Computed values

Within GGA-PBEsol, a (110) slab of Fe$_{4}$RuZr$_{5}$ (P4/mmm) (slab thickness = 6.7 Å) is found to have an electron work function of 4.2 eV. Within r2SCAN+SOC, a (110) slab of Mo$_{2}$TaW (P4/mmm) (slab thickness = 9.0 Å) is found to have an electron work function of 4.7 eV. The (100) surface of RuRh3 (I4/mmm) (7.5 Å film) was studied in r²SCAN, where its electron work function equals 5.1 eV. A (10$\bar{1}$0) slab of Co$_{5}$Fe (P$\bar{3}$m1) (slab thickness = 13.6 Å) was studied in HSE06 (remark: doubtful: the cells may differ in a second way, such as a distortion that only some of them made, so their differences needn't come from the stated change), where its electron work function equals 4.7 eV. Within GGA-PBEsol, a (001) slab of In$_{2}$Mg$_{5}$Sn$_{2}$ (C2/m) (slab thickness = 18.5 Å) is found to have an electron work function of 3.7 eV. A (001) slab of Au$_{2}$Ga$_{4}$Sc$_{3}$ (C2/m) (slab thickness = 21.9 Å) was studied in rev-vdW-DF2, where its electron work function equals 4.3 eV. Within GGA-PBEsol, the (100) surface of IrRhNi2 (I-4m2) (7.2 Å film) is found to have an electron work function of 5.3 eV. Within r2SCAN+SOC, a (100) slab of AuCaCuGe$_{2}$ (I$\bar{4}$m2) (slab thickness = 10.6 Å) is found to have an electron work function of 4.2 eV. The (001) surface of Au5Zn2Al2 (C2/m) (20.7 Å film) was studied in GGA-PBEsol, where its electron work function equals 4.5 eV. A (010) slab of Al$_{2}$Au$_{6}$Cu (Fmmm) (slab thickness = 11.2 Å) was studied in WC, where its electron work function equals 4.7 eV. Within r2SCAN+SOC, the (100) surface of Pt5Zn2Al (Pbam) (8.1 Å film) is found to have an electron work function of 4.9 eV. A (110) slab of ordered PdIn$_{0.5}$Al$_{0.5}$ (P4/mmm) (slab thickness = 13.0 Å) was studied in MVS (remark: doubtful), where its electron work function equals 4.6 eV.